DFT results

crystal & space group & functional & result & measured \\
\hline
MgIn2P4 & I-42d & r²SCAN+rVV10 & density ρ 3.70 g/cm³; energy above the convex hull of competing phases 132 meV atom⁻¹; atomization energy per atom 3.34 eV per atom & - \\
Al4As2S3 & Pca21 & r2SCAN & density ρ 2.88 g/cm³; energy above the convex hull of competing phases 18 meV atom⁻¹; atomization energy per atom 4.17 eV per atom & - \\
Zn15In2P12 & F222 & r2SCAN & density ρ 4.67 g/cm³; energy above the convex hull of competing phases 18 meV atom⁻¹; atomization energy per atom 2.60 eV per atom & - \\
lithium metaborate (LiBO$_{2}$) & No. 62 & r²SCAN+rVV10 & density ρ 2.19 g/cm³; energy above the convex hull of competing phases 42 meV atom⁻¹; atomization energy per atom 5.97 eV per atom & LiBO2 (phase not stated): density 2.18 g/cm³ (298 K, monoclinic) \\
Sr4Ta3O10 & I4/mmm & r2SCAN & density ρ 7.51 g/cm³; energy above the convex hull of competing phases 77 meV atom⁻¹; atomization energy per atom 6.60 eV per atom; DOS at the Fermi level 0.23 per eV per atom & - \\
ThRh2Zn & P4/mmm & PBEsol & density ρ 12.11 g/cm³; energy above the convex hull of competing phases 4 meV atom⁻¹; DOS at the Fermi level 0.26 per eV per atom & - \\
ScSnTe & No. 129 & r2SCAN & density ρ 6.38 g/cm³; energy above the convex hull of competing phases 108 meV atom⁻¹; atomization energy per atom 4.04 eV per atom; DOS at the Fermi level 0.47 per eV per atom & - \\
TaO(PO4) & P4/n & r2SCAN & density ρ 5.84 g/cm³; energy above the convex hull of competing phases 20 meV atom⁻¹; atomization energy per atom 6.44 eV per atom & - \\
TlMnO$_{2}$ & No. 2 & r²SCAN+U & density ρ 6.70 g/cm³; energy above the convex hull of competing phases 22 meV atom⁻¹ & - \\
NaBiTeO$_{6}$ & No. 149 & r2SCAN & density ρ 5.95 g/cm³; energy above the convex hull of competing phases 85 meV atom⁻¹; atomization energy per atom 3.69 eV per atom & - \\
actinium phosphide (AcP) & No. 225 & r²SCAN+rVV10 & density ρ 6.88 g/cm³; energy above the convex hull of competing phases -246 meV atom⁻¹; atomization energy per atom 5.44 eV per atom & - \\
YTc2 & P41212 & r2SCAN & density ρ 8.53 g/cm³; energy above the convex hull of competing phases 33 meV atom⁻¹; atomization energy per atom 5.69 eV per atom; DOS at the Fermi level 1.04 per eV per atom & - \\
InGa$_{3}$S$_{4}$ & No. 11 & r²SCAN+rVV10 & density ρ 4.16 g/cm³; energy above the convex hull of competing phases 21 meV atom⁻¹; atomization energy per atom 3.74 eV per atom & - \\
V3(O2)F13 & P21/m & r²SCAN+U+rVV10 & density ρ 2.96 g/cm³ & - \\
Li$_{3}$Mo$_{2}$N$_{4}$ & No. 187 & r2SCAN & density ρ 5.45 g/cm³; atomization energy per atom 4.65 eV per atom; DOS at the Fermi level 0.21 per eV per atom & - \\
CsInBiSb$_{3}$ & No. 62 & r²SCAN+rVV10 & density ρ 5.91 g/cm³; energy above the convex hull of competing phases 16 meV atom⁻¹; atomization energy per atom 2.69 eV per atom & - \\